Computed values

Calculations on the gas-phase dissociative ionization e⁻ + SnMe2(CF3) → SnMe(CF3)⁺ + CH3 + 2 e⁻ with r2SCAN-D4//ωB97X-D3(BJ) (remark: not checked against measurements) yield a thermochemical threshold energy at 0 K of 9.91 eV.

Calculations on the gas-phase dissociative electron attachment e⁻ + PtMe2(cod) → PtMe2⁻ + cod (cod: 1,5-cyclooctadiene) with r2SCAN-D4//ωB97X-D3(BJ) (remark: not checked against measurements) yield a thermochemical threshold energy at 0 K of 1.77 eV.

Calculations on the gas-phase ion-pair formation e⁻ + ZnMe(SH) → ZnMe⁺ + SH⁻ + e⁻ with B2GP-PLYP-D3(BJ)//ωB97X-D3(BJ) (remark: not checked against measurements) yield a thermochemical threshold energy at 0 K of 8.70 eV.

With PBE0-D3(BJ)//ωB97X-D3(BJ), we obtain for the gas-phase ion-pair formation e⁻ + HfCpBr3 → HfBr3⁺ + Cp⁻ + e⁻ (remark: not checked against measurements) a thermochemical threshold energy at 0 K of 10.30 eV.

Calculations on dissociative electron capture by gaseous CH2F2 to give CH2F + F⁻ with B2GP-PLYP-D3(BJ)//ωB97X-D3(BJ) (remark: not checked against measurements) yield a thermochemical threshold energy at 0 K of 1.64 eV.

With PBE0-D3(BJ)//ωB97X-D3(BJ), we obtain for the gas-phase dissociative electron attachment e⁻ + Htriaz → (CH3)2CHNNNH⁻ + iPr (parent molecule: 1,3-diisopropyltriazene) (remark: not checked against measurements) a thermochemical threshold energy at 0 K of 1.35 eV.

Calculations on dissociative electron capture by gaseous TaFCl to give TaF + Cl⁻ with CCSD(T)//ωB97X-D3(BJ) (remark: not checked against measurements; a ground state's spin is unsure; spin-contaminated) yield a thermochemical threshold energy at 0 K of 1.33 eV.

With CCSD(T)//ωB97X-D3(BJ), we obtain for the gas-phase EI fragmentation AlH2(OSiH3) + e⁻ → [SiH3O]⁺ (rearrangement ion) + AlH2 + 2e⁻ (remark: not checked against measurements) a thermochemical threshold energy at 0 K of 12.07 eV.

With ωB97M-V//ωB97X-D3(BJ), we obtain for the gas-phase dissociative ionization e⁻ + Si2H3 → SiHSiH⁺ + H + 2 e⁻ (parent molecule: disilenyl radical) (remark: not checked against measurements) a thermochemical threshold energy at 0 K of 10.05 eV.

With B2GP-PLYP-D3(BJ)//ωB97X-D3(BJ), we obtain for the gas-phase ion-pair formation e⁻ + Se(iPr)Cl → Se(iPr)⁺ + Cl⁻ + e⁻ (remark: not checked against measurements) a thermochemical threshold energy at 0 K of 7.62 eV.

Calculations on the gas-phase dissociative ionization e⁻ + TiCl3(OEt) → TiCl2(OEt) + Cl⁺ + 2 e⁻ with ωB97M-V//ωB97X-D3(BJ) (remark: not checked against measurements) yield a thermochemical threshold energy at 0 K of 16.79 eV.

With PBE0-D3(BJ)//ωB97X-D3(BJ), we obtain for ion-pair production in the gas phase (e + HfCl2(NH2)2 → HfCl2(NH2)⁺ + NH2⁻ + e) (remark: not checked against measurements) a thermochemical threshold energy at 0 K of 11.04 eV.

With ωB97M-V//ωB97X-D3(BJ), we obtain for the reaction RhF(CO)3(g) + e⁻ → Rh(CO)3⁺(g) + F(g) + 2e⁻ (remark: not checked against measurements) a thermochemical threshold energy at 0 K of 11.60 eV.

Calculations on the gas-phase EI fragmentation pathway IrO2F2 + e⁻ → IrO2F + F⁺ + 2e⁻ with CCSD(T)//ωB97X-D3(BJ) (remark: not checked against measurements; some of this molecule's thresholds have a large triples correction) yield a thermochemical threshold energy at 0 K of 19.20 eV.

With PBE0-D3(BJ)//ωB97X-D3(BJ), we obtain for the gas-phase dissociative electron attachment e⁻ + SiMeEt → SiEt⁻ + CH3 (remark: not checked against measurements) a thermochemical threshold energy at 0 K of 2.10 eV.

Calculations on the gas-phase dissociative electron attachment e⁻ + BMe(NH2) → B(NH2) + CH3⁻ with r2SCAN-D4//ωB97X-D3(BJ) (remark: not checked against measurements) yield a thermochemical threshold energy at 0 K of 3.27 eV.

Calculations on the formation of the TaCl4(NH3)⁺/Cl⁻ ion pair in electron collisions with free TaCl5(NH3) molecules with PBE0-D3(BJ)//ωB97X-D3(BJ) (remark: not checked against measurements) yield a thermochemical threshold energy at 0 K of 6.89 eV.

Calculations on the gas-phase dissociative electron attachment e⁻ + W(NtBu)2 → W(NtBu)⁻ + NtBu with B2GP-PLYP-D3(BJ)//ωB97X-D3(BJ) (remark: not checked against measurements) yield a thermochemical threshold energy at 0 K of 5.26 eV.

With r2SCAN-D4//ωB97X-D3(BJ), we obtain for the gas-phase DEA channel B(NH3) + e⁻ → B⁻ + NH3 (remark: not checked against measurements; the neutral has a lower form) a thermochemical threshold energy at 0 K of 0.17 eV.

With PBE0-D3(BJ)//ωB97X-D3(BJ), we obtain for the gas-phase ion-pair formation e⁻ + GaHF2 → GaHF⁺ + F⁻ + e⁻ (remark: not checked against measurements) a thermochemical threshold energy at 0 K of 10.04 eV.

With r2SCAN-D4//ωB97X-D3(BJ), we obtain for gas-phase dissociative attachment (e + CHF2CF2CH2F → CH2F + CHF2CF2⁻) (parent molecule: 1,1,2,2,3-pentafluoropropane) (remark: not checked against measurements) a thermochemical threshold energy at 0 K of 2.29 eV.

Calculations on the gas-phase DEA reaction PHCl2 + e⁻ → PCl2⁻ + H with B2GP-PLYP-D3(BJ)//ωB97X-D3(BJ) (remark: not checked against measurements) yield a thermochemical threshold energy at 0 K of 1.42 eV.

Calculations on dissociative ionization of gaseous PbH by electron impact to form Pb⁺ + H + 2 e⁻ with PBE0-D3(BJ)//ωB97X-D3(BJ) (remark: not checked against measurements) yield a thermochemical threshold energy at 0 K of 8.93 eV.

With CCSD(T)//ωB97X-D3(BJ), we obtain for the gas-phase ion-pair formation e⁻ + BEtCl → BCl⁻ + C2H5⁺ + e⁻ (remark: not checked against measurements) a thermochemical threshold energy at 0 K of 10.69 eV.